Computed values

[r2SCAN] Ti6InGaN2 (space group Fm-3m) (remark: doubtful: the cell and its end members may not have kept one structure): enthalpy of mixing ΔH_mix from the Pm-3m end members Ti3InN and Ti3GaN = 8.400 meV/atom